{"compound": "HfPt4Se10", "space_group": "P-3m1, no. 164", "system": "neutral H in an interstitial position (H_i), 45-site supercell", "method": "rev-vdW-DF2", "DOS within ~0.4 eV of E_F [states/eV per atom]": 0.205}